Calculations on a gain peak (mostly the antisymmetric C-H stretch of CH3 bonded to N; the highest in wavenumber of 3 such) in the infrared difference spectrum (after less before, reacting groups only, field normal to the surface, 20 cm-1 line width) of the step O-H* + HfCp(NMe2)3 → O-Hf(NMe2)3* + CpH on α-cristobalite SiO2(101) with 4.9 single silanols per nm² (1.6 nm² cell) with r²SCAN+rVV10 (remark: not checked against measurements; the product may have lower forms) yield an IR intensity gained per cell (single-line equivalent at equal height) of 11 km/mol.